{"formula": "Cu3TeS3Cl", "sg": "R3m", "xc": "PW91", "me* [m0]": 0.37}
{"formula": "GaInAsP", "sg": "Cm", "case": "-1% isotropic strain within the (010) plane", "xc": "SCAN", "me* [m0]": 0.06}
{"formula": "InAl5N6", "sg": "Cm", "case": "-1.2% biaxial strain in the (100) plane", "xc": "r²SCAN", "me* [m0]": 0.31}
{"formula": "Rb2N2O3Se2S", "sg": "Pm", "case": "+1.6% biaxial strain in the (001) plane", "xc": "GGA-PBE", "remark": "doubtful", "me* [m0]": 1.32}
{"formula": "Al2BiLaO6", "sg": "P-3m1", "xc": "GGA-PBEsol", "me* [m0]": 0.46}
{"formula": "SnCd2MgO4", "sg": "Amm2", "xc": "r2SCAN+D3(BJ)", "me* [m0]": 0.38}
{"formula": "Nb2Ca2O7", "sg": "Cmc2_1", "xc": "SCAN", "me* [m0]": 1.31}
{"formula": "NbScLaNaO6", "sg": "C2/m", "case": "+3% strain along [100], no Poisson relaxation", "xc": "r²SCAN", "remark": "doubtful", "me* [m0]": 0.91}
{"formula": "KCsBr2", "sg": "P-3m1", "xc": "GGA-PBEsol", "me* [m0]": 0.37}
{"formula": "Pb2SrTi3O9", "sg": "Amm2", "xc": "GGA-PBEsol", "me* [m0]": 0.73}
{"formula": "Ti2PbSrO6", "sg": "I-42m", "xc": "GGA-PBE", "remark": "doubtful", "me* [m0]": 0.66}
{"formula": "Ga2ZnO4 spinel", "xc": "GGA-PBE", "me* [m0]": 0.22}